| crystal | symmetry | case | method | remark | result | lab value |
|---|---|---|---|---|---|---|
| Hf2Pd3Ag | P4mm | - | PET-OMat-S (machine-learned potential) | - | lowest Γ-point phonon frequency excluding acoustic modes (imaginary reported as negative) 73.12 1/cm | - |
| Co2Ni (001) surface | I4_1/amd | 10.3 Å thin film | BEEF-vdW | - | electronic DOS in a window of about ±0.2 eV centered on the Fermi energy 1.113 states/eV per atom; largest atomic spin magnetic moment 1.884 μB | - |
| Li6AsSb | P-6m2 | (11-20) surface, 9.0 Å film | SevenNet-0 (machine-learned potential) | - | specific surface energy 0.46 J m⁻² | - |
| TaSi2C3 | Cmc2_1 | - | SevenNet-l3i5 (machine-learned potential) | - | volume per atom 11.7 Å³ per atom | - |
| pyrochlore europium hafnate | - | S on the O site (next to 4 Eu), 1/28 substitution | HSE06 | - | net magnetic moment of the simulation cell (spin only) 48 μB; largest atomic spin magnetic moment 5.968 μB | - |
| NiSnBi | R-3m | - | LDA | - | electronic DOS in a window of about ±0.2 eV centered on the Fermi energy 0.374 states/eV per atom | - |
| Ca2MgS3 | P-3m1 | (11-20) surface, 9.7 Å film | MS0 | - | E_vac − E_CBM 1.94 eV | - |
| Hf4CN | I41md | B substituting for N, 1 in 6 | MVS | - | electronic DOS in a window of about ±0.4 eV centered on the Fermi energy 0.400 states/eV per atom | - |
| rock-salt MgSe | Fm-3m | Cd substituting for Mg, 1 in 27 | PBEsol | - | calculated largest energy gap near the Fermi level 1.663 eV; calculated E_gap (HOMO-LUMO) 1.663 eV | undoped MgSe (zinc blende, F-43m): band gap 4.05 eV (300 K) |
| NiFe2Se4 (001) surface | C2/m | 15.6 Å thin film | PBEsol | - | mean nearest-neighbour (NN) spacing 2.326 Å; film thickness measured between the outermost atomic centers 15.15 Å; smallest interatomic separation 2.217 Å | - |
| AuTlSb | Pna2_1 | neutral Au monovacancy (site 2 of 2), periodic cell with 24 atoms | rev-vdW-DF2 | - | electronic DOS in a window of about ±0.4 eV centered on the Fermi energy 0.363 states/eV per atom | - |
| La8Si7Ge | Cm | - | HSE06 | - | formation energy -0.84 eV/atom | - |
| ScPt2Si2 (100) surface | P4/nmm | 5.8 Å thin film | r2SCAN | - | specific surface energy 1.64 J m⁻² | - |
| magnesium metavanadate | C2/c | Cu on the Mg site, 1/4 substitution | r2SCAN | - | lattice parameter a 9.903 Å; b lattice parameter 8.883 Å; c-axis lattice parameter 5.814 Å; mean dopant–neighbour distance over the 6 closest atoms 2.091 Å; relative variation of the volume per atom -1.037 % | - |
| CuMnBr6 | C2/m | - | rVV10 | - | lattice parameter a 6.342 Å; b lattice parameter 10.97 Å; c-axis lattice parameter 6.165 Å | - |
| LaIrO4 | P21/c | (001) surface, 11.1 Å film | r2SCAN | - | mean nearest-neighbour (NN) spacing 2.004 Å; film thickness measured between the outermost atomic centers 10.19 Å; smallest interatomic separation 1.854 Å | - |
| ytterbium(II) bromide (010) surface | Pnnm | 10.1 Å thin film | HSE06 | 4f levels left out | calculated band-gap energy 5.60 eV | - |
| Rb2Zn3S4 | Ibam | Sb substituting for S, 1 in 16 | r2SCAN+D3(BJ) | - | calculated largest energy gap near the Fermi level 1.830 eV; calculated E_gap (HOMO-LUMO) 0.912 eV | - |
| TiTaMo2 (110) surface | Cmcm | 10.3 Å thin film | HSE06 | - | calculated band-gap energy 0.00 eV | - |
| Hf4Te3SH4Br4 | R3m | - | LDA | doubtful: it includes the strain energy of another functional's geometry | E_mix (ref. HfSHBr and HfTeHBr, both R3m) 2.066 meV/atom | - |
| Ra2GeO4 (001) surface | I4/mmm | 6.7 Å thin film | HSE06 | - | ionization potential 3.58 eV | - |
| scandium monogermanide | C2/c | Sn on the Ge site, 1/14 substitution | r2SCAN | - | substitution energy E_sub 0.73 eV | - |
| Ba5Au2Ga | Fmmm | - | BEEF-vdW | - | electronic DOS in a window of about ±0.4 eV centered on the Fermi energy 1.047 states/eV per atom | - |
| TaAlSi | - | thin (0001)-oriented layer, thickness ≈ 11 Å, In substituted for the outermost Al | PBEsol | - | work function Φ 4.22 eV | - |